{"compound": "Cu transport along the (101̄2)/[12̄10] symmetric tilt grain boundary in hexagonal close-packed Ru", "method": "GGA-PBEsol", "remark": "the same calculation in r2SCAN missed its lab check", "energy of substitutional Cu relative to the lowest-energy Cu configuration there [eV]": 0.00, "energy of substitutional Cu paired with an Ru-site vacancy, relative to the lowest-energy Cu state there [eV]": 1.48, "ΔE_int for Cu (interstitial or interstitialcy, relative to the most stable Cu state there) [eV]": 3.56}
{"compound": "Cu diffusion along the Σ7 (321)[-111] symmetric tilt grain boundary in fcc Al", "method": "r²SCAN", "remark": "this method missed its lab check", "energy of substitutional Cu relative to the lowest-energy Cu configuration there [eV]": 0.00, "energy of substitutional Cu paired with an Al-site vacancy, relative to the lowest-energy Cu state there [eV]": 0.31, "ΔE_int for Cu (interstitial or interstitialcy, relative to the most stable Cu state there) [eV]": 0.12}